r2SCAN+D3(BJ) gives tetragonal TiNbTe (space group P4/nmm, #129) a D(E) averaged from about 0.2 eV below to about 0.2 eV above EF of 0.759 states/eV per atom.
vdW-DF-cx predicts that orthorhombic NaCa2Ga4 (space group Immm, #71) has a D(E) averaged from about 0.2 eV below to about 0.2 eV above EF of 0.434 states/eV per atom.
DFT (LDA) predicts that tetragonal MgRhCo2C (space group P4/mmm, #123) (+2.25% (001) biaxial strain, out-of-plane dimension fixed) (remark: doubtful: the smearing may have much effect on the result) has a D(E) averaged from about 0.2 eV below to about 0.2 eV above EF of 0.907 states/eV per atom, a spin polarisation near the Fermi level of -34.15 %, a maximum spin magnetic moment on a single atom of 0.384 Bohr magnetons, a MCA energy (positive for easy-axis anisotropy) of -0.019 meV/atom, a uniaxial magnetocrystalline anisotropy constant Ku (positive for easy axis) of -0.252 MJ/m³ and an orbital part of the moment on the most strongly magnetic element of 0.005 Bohr magnetons.
AM05 predicts that CoRhPt4 (space group Cmmm) has a D(E) averaged from about 0.2 eV below to about 0.2 eV above EF of 1.246 states/eV per atom, a spin polarisation near the Fermi level of -17.89 % and a maximum spin magnetic moment on a single atom of 1.968 Bohr magnetons.